| Crystal | Symmetry | Theory | Electron mass (in the ab plane) [m_e] | Electron mass (along c) [m_e] |
|---|---|---|---|---|
| rubidium lead trichloride | R-3 | r2SCAN+rVV10 | 0.75 | 1.3 |